First-principles data

delafossite CuAlO2 in R-3m (-1% uniaxial strain along [0001]) was studied in CAM-B3LYP, where its calculated lowest direct band-gap energy E_dir equals 7.188 eV. Within r2SCAN meta-GGA, CsAgH2I4 in I422 is found to have a softest optical mode frequency at q = 0 (negative if unstable) of -67.72 1/cm, a ⟨ε_∞⟩ of 4.348 and a direction-averaged n(0) of 2.085. 2H-YCuO2 (uniaxial strain ε = +1.6% along [0001]) was studied in PBEsol+U, where its volume equals 15.0 Å³/atom. TaMoGa in I4mm was studied in DFT (PBEsol), where its Debye characteristic temperature from elastic data equals 384.7 K. Within PET-OMAD-S (machine-learned potential), V4AuSnC2 in P-6m2 is found to have an arithmetic mean of the Voigt and Reuss shear moduli of 79.18 GPa, a Hill Young's modulus E_H of 206.6 GPa, a C11 of 277.3 GPa, a C12 of 115.1 GPa, a C13 of 128.0 GPa and a C33 of 288.6 GPa. CsLiCdTe2 in I-4m2 was studied in DFT (PBEsol), where its calculated lowest direct band-gap energy E_dir equals 1.528 eV. Within SG4, Sb4AlNAs4 in I-4 is found to have a volume of 23.0 Å³/atom. Within r2SCAN meta-GGA, Sr2YAgSe4 in P2/m (at 2 GPa) is found to have a cell parameter a of 7.253 Å, a b-axis lattice constant of 4.230 Å, a cell length c of 7.319 Å, a density of 5.409 g/cm3, an average distance from each atom to its closest neighbor of 2.918 Å and a shortest Y nearest-neighbour distance of 2.860 Å. Within DFT (PBEsol), Hf5ScRu4Ga2 in I4/mmm is found to have a mean density of states in a window of roughly ±0.4 eV centred on E_F of 0.492 states/eV per atom, an arithmetic mean of the Voigt and Reuss shear moduli of 70.65 GPa, a Hill Young's modulus E_H of 185.7 GPa, a Γ-point frequency of the computational cell's topmost phonon branch of 264.5 1/cm, a ΔE_mix vs. P4/mmm Sc3Ru2Ga and P4/mmm Hf3Ru2Ga of -14.10 meV/atom and a Poisson's ratio (Hill) of 0.314. Cs2VOF5 in I4mm was studied in MACE-MPA-0 (machine-learned potential), where its volume equals 22.9 Å³/atom. LaInS2 in Pmma was studied in DFT (PBEsol), where its mean density of states in a window of roughly ±0.2 eV centred on E_F equals 0.402 states/eV per atom. ordered CuBS1.5Se0.5 in C2 (+2% (001) biaxial strain) was studied in r2SCAN meta-GGA, where its softest optical mode frequency at q = 0 (negative if unstable) equals 93.30 1/cm, its ⟨ε_∞⟩ equals 8.049 and its direction-averaged n(0) equals 2.837.